First-principles data

PBEsol predicts that Hf2ZrC2N (P2/m, no. 10) has a mean distance from N to its 6 nearest neighbours of 2.301 Å and a mean distance from C to its 6 nearest neighbours of 2.294 Å. LDA predicts that the (100) surface of MnP-type NiSi (Pnma) (13.0 Å film) has a density of states within about 0.2 eV of the Fermi level of 0.450 states/eV per atom. HSE06 predicts that a (11-20)-oriented Al2NP surface (P3m1, no. 156) (8.7-Å-thick slab) has a calculated band gap of 1.96 eV. PW91 gives CaZn2AsSb (P3m1, no. 156) a density of states within about 0.2 eV of the Fermi level of 0.033 states/eV per atom. MACE-MPA-0 (machine-learned potential) gives Sb at the Te position in Pb2TeS (P4/mmm, no. 123) (site fraction 1/8) a substitution energy of 1.03 eV. PBE predicts that a (100)-oriented Zr4TiC5 surface (C2/m, no. 12) (14.2-Å-thick slab) has a density of states within about 0.2 eV of the Fermi level of 0.367 states/eV per atom. PBE+D3(BJ) gives Ga2PAs (P3m1, no. 156) a volume of 21.9 Å³/atom. PBEsol predicts that Pd substituting for Ni in FePtNi2 (Cmmm) (6.25% Pd) has a density of states within about 0.4 eV of the Fermi level of 1.015 states/eV per atom, a spin polarisation near the Fermi level of -53.11 %, a net spin moment of the cell of 36.03 μB and a largest spin moment on one atom of 2.944 μB. SevenNet-0 (machine-learned potential) predicts that K2La2Si3CO12 (Pm) has a volume of 16.1 Å³/atom. PBE gives a (100)-oriented RuSeTe surface (Pmn2_1, no. 31) (7.9-Å-thick slab) a calculated band gap of 0.00 eV. SCAN gives Cs2AlGaS4 (C2, no. 5) (remark: doubtful: it includes the strain energy of another functional's geometry) an energy of mixing from CsGaS2 and CsAlS2 in the C2/c structure of 2.155 meV/atom. PBEsol predicts that a neutral O vacancy (next to 1 Si and 2 Sn) in SnSiO4 (Cmmm, no. 65) (biaxially strained by +1% in the (001) plane (tetragonal {001}), cell of 24 atoms, relative to the elemental phases) has a defect formation energy of 3.75 eV. PBE predicts that a (110)-oriented rock-salt manganous oxide surface (Fm-3m, no. 225) (9.4-Å-thick slab) (remark: not the ground state) has a density of states within about 0.2 eV of the Fermi level of 0.576 states/eV per atom, a spin polarisation near the Fermi level of 19.41 % and a largest spin moment on one atom of 4.355 μB. PBEsol gives a (001)-oriented monoclinic wolframite scandium orthoniobate surface (7.6-Å-thick slab) a surface energy of 1.40 J/m2. rev-vdW-DF2 predicts that ScNb3Re2 (Cm, no. 8) has a density of states within about 0.4 eV of the Fermi level of 0.573 states/eV per atom. MACE-MPA-0 (machine-learned potential) gives LaYC2I2 (Cm) (remark: doubtful: it includes the strain energy of another functional's geometry) an energy of formation of -1.00 eV/atom.